First-principles data

NiMgCaF₆ (#163), 300 K by r2SCAN+U -> lattice contribution to the thermal conductivity along a within one grain of size 100 nm 5.9 W/m-K, lattice contribution to the thermal conductivity along b within one grain of size 100 nm 5.9 W/m-K, intragrain lattice thermal conductivity along c for a grain size of 100 nm 4.1 W/m-K
GeO₂ (#122), 600 K by DFT-r2SCAN -> lattice contribution to the thermal conductivity along a within one grain of size 100 nm 3.8 W/m-K, lattice contribution to the thermal conductivity along b within one grain of size 100 nm 3.8 W/m-K, intragrain lattice thermal conductivity along c for a grain size of 100 nm 2.6 W/m-K